Task: estimate the DFT-PBEsol result for La(Th) (8-fold site) in Bi3Th5 (P6_3/mcm, No. 193) (1 in every 20 substituted).
Answer: substitution energy E_sub -0.5 eV

Q: What does DFT-PBEsol give for the (100) surface of Sn (Imma) (8.6 Å film) (remark: doubtful: the k-mesh, or the interpolation on it, may be too coarse)?
A: The DOS near E_F (about ±0.2 eV) is 0.599 states/eV per atom.

Q: What does DFT-PBEsol give for gadolinium oxyselenide (P-3m1, No. 164)?
A: The largest atomic spin magnetic moment is 6.776 Bohr magnetons.

Q: What does DFT-PBEsol give for the (010) face of titanium monosilicide (Cmmm, No. 65) (6.2 Å slab)?
A: The mean nearest-neighbor separation is 2.617 Å, the height difference between the highest and lowest nuclei in the film is 4.117 Å and the minimum atomic pair distance r_min is 2.616 Å.

Task: estimate the PBE+D3(BJ) result for an atomically thin sheet of ordered In0.75Ga0.25Se (Cm, No. 8) (2 ML).
Answer: cleavage energy E_cl 0.3 J/m^2

Task: estimate the DFT (LDA) result for AsClGa2 (Pmn2_1, No. 31) (remark: doubtful: it includes the strain energy of another functional's geometry).
Answer: formation energy from the elements -0.5 eV/atom

Q: What does RPBE give for ordered Cd0.8Hg0.2Te (I-4, No. 82)?
A: The electron band mass is 0.05 m₀.

Q: What does DFT-PBE give for the (11-20) surface of Ga2GeTe (R3m) (8.3 Å film) (remark: doubtful: it includes the strain energy of another functional's geometry)?
A: The surface energy is 0.4 J/m^2.

Q: What does HSE06@PBE give for Pb7S6Se (C2/m)?
A: The calculated minimum direct band gap is 0.782 eV.

Task: estimate the MACE-MPA-0 (machine-learned potential) result for a sheet of MgSnGe2O4 (remark: doubtful: the cell and its end members may not have kept one structure).
Answer: enthalpy of mixing from the two-dimensional end members MgSn3O4 and MgGe3O4 of the same structure type -2.993 meV/atom

Task: estimate the rigid-ion Morse (force field) result for Ti2GeO6 (C2) (remark: doubtful).
Answer: mean atomic volume 18 Å³/atom

Q: What does DFT-PBEsol give for the (010) surface of CSi7 (Cm) (9.1 Å film)?
A: The E_vac − E_F is 4.9 eV.

Task: estimate the DFT-PBE result for ordered PdGe0.5Si0.5 (Pmn2_1, No. 31).
Answer: DOS near E_F (about ±0.2 eV) 0.243 states/eV per atom

Task: estimate the PET-OMat-S (machine-learned potential) result for the (001) face of Co2Cu3 (Immm, No. 71) (12.2 Å slab).
Answer: surface energy 1.8 J/m^2

Task: estimate the DFT-PBEsol result for Sn(Al) (site 1 of 3) in ordered In0.5Al1.5O3 (R3, No. 146) (1 in every 12 substituted) (remark: doubtful).
Answer: substitution energy E_sub 6.0 eV

Q: What does DFT-PBEsol give for the (11-20) face of ordered GaP0.4As0.6 (R3m, No. 160) (3.9 Å slab)?
A: The ionisation energy is 5.4 eV.